Calculated properties

When MgPdCu (space group #74) is calculated with r2SCAN meta-GGA, the formation enthalpy is -0.37 eV atom⁻¹.
When the (2 2 1) face of VCo (space group #221) is calculated with r²SCAN+rVV10, the surface energy σ is 3.33 J/m2.
When Zr2Co2In (space group P4/mbm) is calculated with r²SCAN+DMFT at 600 K with a fixed double counting, paramagnetic, the DMFT bandgap Eg in the PM phase is 0.0 eV, the ratio of the DMFT effective mass to the band mass is 1.35, the Sommerfeld coefficient γ per formula unit from DMFT is 16.0 mJ/(mol K²), the largest instantaneous local magnetic moment along one axis from DMFT is 1.43 μB and the largest screened local moment along one axis from paramagnetic DMFT is 0.30 μB.
We ran r2SCAN meta-GGA on the (1 1 0) face of MnCoRhSb (space group #216) and found that its surface energy σ is 1.33 J/m2.
When Li3Hg3InSb4 (space group P-43m) is calculated with r²SCAN+rVV10, the calculated density is 6.98 g/cc, the formation energy with respect to competing phases is 37 meV atom⁻¹, the E_coh is 2.16 eV atom⁻¹ and the electronic DOS g(EF) is 0.00 per eV per atom.
When the (010) surface of La2Fe3CoGe4 (space group C222) (no spin) is calculated with DFT (PBEsol), the vacuum work function is 2.13 eV.
We ran DFT (PBEsol) on Zr₅C₄Sb (space group #194) and found that its bulk modulus B is 190 GPa.
When Na₂Fe₃Al₃H₁₈ (space group #5) is calculated with r2SCAN meta-GGA, the volume per atom is 9.2 Å³ per atom.
When Mn₃Br₈ (space group #15) is calculated with r²SCAN+U+rVV10, the formation enthalpy is -0.97 eV atom⁻¹.
When CdInSnMoO₆ (space group #146) (start: HSE06) is calculated with DFT (HSE06), the Eg (HSE06 starting point for G₀W₀) is 0.98 eV.
We ran r2SCAN meta-GGA on CaTaWC (space group #63) and found that its calculated density is 8.67 g/cc, its formation energy with respect to competing phases is 34 meV atom⁻¹, its E_coh is 6.72 eV atom⁻¹ and its electronic DOS g(EF) is 0.54 per eV per atom.
When CaSc₂O₄ (calcium scandium oxide) (space group #62) is calculated with r²SCAN+rVV10, the magnetic moment per atom is 0.00 μ_B/atom.
We ran r2SCAN meta-GGA on HfFeSi₃ (space group #20) and found that its formation enthalpy is -0.47 eV atom⁻¹.
We ran r2SCAN meta-GGA on ScZn11 (space group Pm-3m) and found that its calculated density is 7.02 g/cc, its formation energy with respect to competing phases is -1 meV atom⁻¹, its E_coh is 1.85 eV atom⁻¹ and its electronic DOS g(EF) is 0.22 per eV per atom.
We ran r2SCAN meta-GGA on the (1 0 2) face of MnIrSi (space group #62) and found that its vacuum work function is 4.44 eV.
When Bi2NiS4 (space group C2/m) is calculated with r²SCAN+rVV10, the volume per atom is 22.2 Å³ per atom.
When YMnB₂ (space group #62) (without spin polarization) is calculated with r2SCAN meta-GGA, the formation enthalpy is -0.36 eV atom⁻¹.
When ZnTiN₂ (zinc titanium nitride) (space group #166) is calculated with r2SCAN meta-GGA, the G-modulus is 85 GPa and the elastic modulus (E) is 227 GPa.
When Mg₄(CN₂)N₂ (space group #62) is calculated with HSE06 hybrid DFT, the calculated direct gap Eg^dir is 3.23 eV.
When MnFeAl₂ (space group #139) is calculated with r2SCAN meta-GGA, the energy gain ΔE of the spin-spiral (SS) state vs. the lowest collinear state is 0.0 meV per magnetic atom, the magnitude of the spin-spiral wave vector q is 0 ° per nm and the angle away from parallel or antiparallel alignment for the spiral's nearest rotating spins is 0.00 °.
We ran diffusion Monte Carlo on cohesion (with LDA's fixed nodes) on alpha-quartz silicon dioxide (space group #154) and found that its cohesive energy E_coh from diffusion quantum Monte Carlo is 6.52 eV atom⁻¹. Experimentally, it has a cohesive energy of 446 kcal/mol (quartz, 298 K).
We ran r2SCAN meta-GGA on Mg₃Co₂H₁₂ (space group #115) and found that its formation enthalpy is -0.26 eV atom⁻¹.
We ran diffusion Monte Carlo on cohesion (with LDA's fixed nodes) on Sr₃Al₂As₄ (space group #15) and found that its cohesive energy E_coh from diffusion quantum Monte Carlo is 3.76 eV atom⁻¹.
We ran r2SCAN meta-GGA on MoB₅ (molybdenum pentaboride) (space group #51) (without spin polarization) and found that its calculated density is 5.07 g/cc, its E_coh is 6.25 eV atom⁻¹ and its electronic DOS g(EF) is 0.134 per eV per atom.